Simulation summary

Within r²SCAN, LiCdC12 (space group P6/mmm) is found to have a N(E) within ~0.4 eV of EF of 0.123 states/eV per atom.
2H-tungsten ditelluride was studied in LDA, where its theoretical direct band gap equals 1.054 eV.
Within PBE, neutral Al on the Ir site (AlIr) in B2 IrAl (space group No. 221) (supercell of 32 atoms) (remark: doubtful) is found to have a N(E) within ~0.4 eV of EF of 0.255 states/eV per atom.
Within r²SCAN+SOC, the (100) surface of tetragonal RuCuAl₄ (space group No. 129) (4.1 Å thick) is found to have a N(E) within ~0.2 eV of EF of 0.543 states/eV per atom.
The (112̄0) surface of hexagonal yttrium oxysulfide (5.6 Å thick) was studied in HSE06@PBE, where its valence band maximum below the vacuum level equals 5.0 eV.
The (110) surface of zinc-blende Si₀.₅Ge₀.₅ (H-capped slab of thickness 9.9 Å) was studied in LDA, where its electron affinity (EA) equals 3.4 eV.
Within r²SCAN, the (10-10) surface of Ti3Ta3Ru4Cu2 (space group P-3m1) (11.4 Å film) is found to have a N(E) within ~0.2 eV of EF of 0.637 states/eV per atom.
Within PET-OMat-S (machine-learned potential), a neutral Zr-on-Nb antisite in ZrNbN2 (space group P3m1) (36-atom cell, from the pure elements) is found to have an E_form of -1.4 eV.